| crystal | symmetry | case | theory | result |
|---|---|---|---|---|
| BaGa2Te4 | Cccm | - | r2SCAN+rVV10 | net magnetic moment 0.00 μB/atom |
| V₃Sn₂Se₂ | R-3m | treated as non-magnetic | DFT-r2SCAN | density 6.94 g/cm³; cohesive energy 4.02 eV/atom; states at Fermi level 0.562 per eV per atom |